GGA-PBE run on CdZnAlGa3O8 (space group Cm) finished: cell volume per atom = 11.1 Å^3/atom
GGA-PBE run on cadmium zinc telluride (CdZnTe₂) (space group P3m1) finished: a-axis length = 4.518 Å, lattice parameter c = 22.27 Å
GGA-PBEsol run on In₄PAs₂Sb (space group R3m), neutral antisite phosphorus on the antimony sublattice, 32-atom host supercell, chemical potentials taken from the elemental phases finished: defect formation enthalpy ΔH_f = -0.36 eV
GGA-PBEsol run on magnesium zinc oxide (MgZnO₂) (space group R-3m), (11-20) surface plane, d_slab = 9.0 Å finished: ionisation energy = 4.86 eV
r²SCAN run on In₂GaB₃N₃P₃ (space group P31m) finished: ΔE_f = -0.33 eV/atom
RPBE run on Si₃Ge₂Sn (space group Cm) (remark: doubtful: it includes the strain energy of another functional's geometry) finished: ΔE_f = 0.12 eV/atom
GGA-PBEsol run on Nb3Rh (space group Pm-3n), neutral Rh vacancy, 32-atom cell finished: D(E) averaged from about 0.4 eV below to about 0.4 eV above E_F = 0.992 states/eV per atom
GGA-PBEsol run on Ti2NCl (space group P-3m1), (10-10) surface, 5.3 Å film finished: ionisation energy = 3.38 eV
GGA-PBE run on Zr4H7O (space group P-43m), neutral Zr interstitial, 24-atom cell finished: largest displacement of a host atom = 0.959 Å
GGA-PBEsol run on hafnium zirconium titanium oxide (Hf₂ZrTiO₈) (space group P-42m) finished: a-axis length = 5.024 Å, lattice parameter c = 5.037 Å
GGA-PBEsol run on intermetallic Ti₂AuCu (space group P4mm) finished: D(E) averaged from about 0.2 eV below to about 0.2 eV above E_F = 0.555 states/eV per atom, Fermi velocity averaged over the Fermi surface = 3.901 10⁵ m/s
SCAN run on intermetallic HfWNi₄, film, in (100) orientation,, ~8 Å slab cut parallel to the {001} planes of the tetragonal parent structure finished: workfunction = 5.02 eV
GGA-PBEsol run on Fe₂SeTe (space group P-6m2) finished: calculated band-gap energy = 0.00 eV
SevenNet-l3i5 (machine-learned potential) run on niobium titanium oxide (NbTiO₄) (space group Cmmm), (100) surface plane, d_slab = 13.2 Å finished: surface formation energy = 0.61 J m-2
GGA-PBE run on barium silver tin sulfide (BaAg₂SnS₄) (space group I222), (001) surface plane, d_slab = 8.3 Å finished: calculated E_g^dir = 1.288 eV
PBE+D3(BJ) run on Ta₂Br₅Cl₃ (space group Cm), neutral bromine vacancy (site 2 of 3), 30-atom supercell finished: avg. 1NN radial relaxation around the defect (+ outward, − inward) = 0.461 Å, largest displacement of a host atom = 0.512 Å